DFT-r2SCAN run on amorphous In-Ga oxide (In:Ga = 1:5), Ga atom (bonded to 4 O; 2.62 Å from the defect) at interstitial H (charge -1; as H on metal; nearest metals Ga at 1.6 Å, Ga at 1.9 Å, Ga at 2.6 Å, Ga at 2.9 Å and Ga at 3.0 Å) (remark: not checked against measurements; a learned potential made the glass; usually not the lowest form at this charge; without the cell's charged background, about 0.2 eV higher per unit of positive charge; with the core hole its sign may differ) finished: Ga 1s binding energy shift in the initial-state approximation, relative to the Ga mean in the pristine film = -0.26 eV, Ga 1s binding energy shift in the initial-state approximation, relative to the same atom without the defect = -0.18 eV
DFT-r2SCAN run on a-Ga2O3, Ga atom (with a share of the trapped electrons; neighbours O at 1.94, 1.97, 2.01 and 2.04 Å; nearest metal Ga at 2.52 Å; 1.43 Å from the defect) at an O vacancy (charge 0; the missing O was bonded to 3 Ga; nearest metals Ga at 1.4 Å, Ga at 1.7 Å, Ga at 2.3 Å, Ga at 3.3 Å and Ga at 3.4 Å) (remark: not checked against measurements; a learned potential made the glass; includes a lasting rearrangement of the glass; with the core hole its sign may differ) finished: Ga 1s binding energy shift in the initial-state approximation, relative to the Ga mean in the pristine film = -0.38 eV, Ga 1s binding energy shift in the initial-state approximation, relative to the same atom without the defect = -0.64 eV